LiFeTi2O6 in R3, substitutional Cd on the Li site, 1 in 4 by GGA-PBEsol (remark: not the ground state) → cell spin magnetic moment 19 Bohr magnetons, largest local spin magnetic moment μ_spin 3.745 Bohr magnetons
YScO2 in R-3m, neutral Sc vacancy, 28-atom cell by HSE (remark: doubtful) → cell spin magnetic moment 0.000 Bohr magnetons, largest local spin magnetic moment μ_spin 0.010 Bohr magnetons